r2SCAN run on trigonal Pt2AuZn7 (No. 156) finished: unscreened Drude ħω_p = 6.86 eV, minimum unscreened ħω_p over polarizations = 5.84 eV, energy of the lowest plasmon mode = 12.77 eV, Q_LSP (−ε′/ε″) at 633 nm = 2.2, solar absorptance of an opaque sample = 20 %, light transmittance τv of a 10 nm layer = 36 %
r2SCAN run on orthorhombic Pd3Zn5 (No. 69) finished: unscreened Drude ħω_p = 7.04 eV, minimum unscreened ħω_p over polarizations = 6.03 eV, Q_LSP (−ε′/ε″) at 633 nm = 1.2, solar absorptance of an opaque sample = 27 %, light transmittance τv of a 10 nm layer = 42 %, width of the photon-energy range with hyperbolic dispersion = 0.00 eV
r2SCAN run on tetragonal Zr5RuCu4 (No. 123) finished: unscreened Drude ħω_p = 3.62 eV, minimum unscreened ħω_p over polarizations = 2.21 eV, energy of the lowest plasmon mode = 13.87 eV, Q_LSP (−ε′/ε″) at 633 nm = 0.10, solar absorptance of an opaque sample = 42 %, light transmittance τv of a 10 nm layer = 29 %
r2SCAN run on Ni8As2P (Immm) finished: unscreened Drude ħω_p = 2.91 eV, minimum unscreened ħω_p over polarizations = 2.44 eV, energy of the lowest plasmon mode = 19.55 eV, Q_LSP (−ε′/ε″) at 633 nm = 0.25, solar absorptance of an opaque sample = 40 %, light transmittance τv of a 10 nm layer = 28 %
r2SCAN run on hexagonal YMg3Ag2 (No. 191) finished: unscreened Drude ħω_p = 4.39 eV, minimum unscreened ħω_p over polarizations = 3.73 eV, energy of the lowest plasmon mode = 2.93 eV, transparency window width above the plasmon energy = 0.00 eV, Q_LSP (−ε′/ε″) at 633 nm = 0.54, solar absorptance of an opaque sample = 31 %
r2SCAN+rVV10 run on monoclinic La4SiAs2Se (No. 10) finished: unscreened Drude ħω_p = 1.55 eV, minimum unscreened ħω_p over polarizations = 1.33 eV, energy of the lowest plasmon mode = 12.50 eV, solar absorptance of an opaque sample = 65 %, light transmittance τv of a 10 nm layer = 50 %, width of the photon-energy range with hyperbolic dispersion = 0.00 eV
r2SCAN run on YRh2Ga2 (I4/mmm) finished: unscreened Drude ħω_p = 5.08 eV, minimum unscreened ħω_p over polarizations = 4.43 eV, energy of the lowest plasmon mode = 14.37 eV, Q_LSP (−ε′/ε″) at 633 nm = 0.08, solar absorptance of an opaque sample = 41 %, light transmittance τv of a 10 nm layer = 27 %
r2SCAN run on Pd2Ag2Zn (I4/mmm) finished: unscreened Drude ħω_p = 6.96 eV, Q_LSP (−ε′/ε″) at 633 nm = 0.48, solar absorptance of an opaque sample = 31 %, light transmittance τv of a 10 nm layer = 32 %, width of the photon-energy range with hyperbolic dispersion = 0.00 eV, mean interband ε″ (800–2500 nm) = 18
r2SCAN run on CaPt2In5 (Immm) finished: unscreened Drude ħω_p = 4.83 eV, minimum unscreened ħω_p over polarizations = 4.57 eV, energy of the lowest plasmon mode = 12.35 eV, Q_LSP (−ε′/ε″) at 633 nm = 0.43, solar absorptance of an opaque sample = 36 %, light transmittance τv of a 10 nm layer = 21 %
r2SCAN run on tetragonal SmPt3B (No. 99) finished: unscreened Drude ħω_p = 3.93 eV, minimum unscreened ħω_p over polarizations = 3.82 eV, energy of the lowest plasmon mode = 14.85 eV, solar absorptance of an opaque sample = 41 %, light transmittance τv of a 10 nm layer = 15 %, width of the photon-energy range with hyperbolic dispersion = 0.00 eV
r2SCAN run on tetragonal ScZr2Rh (No. 99) finished: unscreened Drude ħω_p = 3.75 eV, minimum unscreened ħω_p over polarizations = 3.17 eV, energy of the lowest plasmon mode = 12.53 eV, Q_LSP (−ε′/ε″) at 633 nm = 0.20, solar absorptance of an opaque sample = 40 %, light transmittance τv of a 10 nm layer = 24 %
r2SCAN run on orthorhombic ordered In0.25Ga0.75 (No. 63) finished: unscreened Drude ħω_p = 7.15 eV, minimum unscreened ħω_p over polarizations = 6.78 eV, energy of the lowest plasmon mode = 12.85 eV, Q_LSP (−ε′/ε″) at 633 nm = 1.6, solar absorptance of an opaque sample = 14 %, light transmittance τv of a 10 nm layer = 8 %
r2SCAN run on orthorhombic Ca3Mg9Rh2 (No. 71) finished: unscreened Drude ħω_p = 4.08 eV, minimum unscreened ħω_p over polarizations = 3.78 eV, energy of the lowest plasmon mode = 10.70 eV, Q_LSP (−ε′/ε″) at 633 nm = 1.1, solar absorptance of an opaque sample = 26 %, light transmittance τv of a 10 nm layer = 38 %
r2SCAN run on YCoRuSi2 (I-4m2) finished: unscreened Drude ħω_p = 4.68 eV, minimum unscreened ħω_p over polarizations = 3.99 eV, energy of the lowest plasmon mode = 17.81 eV, Q_LSP (−ε′/ε″) at 633 nm = 0.00, solar absorptance of an opaque sample = 47 %, light transmittance τv of a 10 nm layer = 32 %
r2SCAN run on tetragonal TaNbWMn (No. 99) finished: unscreened Drude ħω_p = 6.11 eV, minimum unscreened ħω_p over polarizations = 5.82 eV, energy of the lowest plasmon mode = 23.09 eV, solar absorptance of an opaque sample = 38 %, light transmittance τv of a 10 nm layer = 17 %, width of the photon-energy range with hyperbolic dispersion = 0.00 eV
r2SCAN run on tetragonal TaCu4Au5 (No. 123) finished: unscreened Drude ħω_p = 6.34 eV, minimum unscreened ħω_p over polarizations = 5.15 eV, Q_LSP (−ε′/ε″) at 633 nm = 0.94, solar absorptance of an opaque sample = 25 %, light transmittance τv of a 10 nm layer = 34 %, width of the photon-energy range with hyperbolic dispersion = 0.00 eV